{"formula": "sapphire (Al2O3)", "case": "defect pair of a Mg substitutional on Al and a Zn substitutional on Al, charge -1, spin 1/2, about C1 symmetry, nucleus: O with 3 Al at 1.82 to 1.96 Å and 1 Mg at 2.09 Å, 2.73 Å from the atom with the most spin", "xc": "PBEsol on HSE06 geometries", "remark": "HSE06, which gave the structure, may spread the hole too far", "¹⁷O isotropic hyperfine coupling constant [MHz]": -4.88, "uniaxial hyperfine constant b of the oxygen-17 nucleus (A∥ = a + 2b) [MHz]": -11.8, "Voronoi spin population of the atom [electrons]": 0.074}